compound & space group & functional & total magnetic moment per atom [μ_B/atom] \\
\hline
TlSnF$_{3}$ & Cc, No. 9 & rev-vdW-DF2 & 0.00 \\
La2IrAs & I41/amd & r2SCAN+rVV10 & 0.00 \\
full-Heusler Li$_{2}$CaSn & - & DFT (r2SCAN) & 0.00 \\
La$_{3}$P$_{2}$I & P$\bar{3}$m1, No. 164 & r2SCAN+rVV10 & 0.00 \\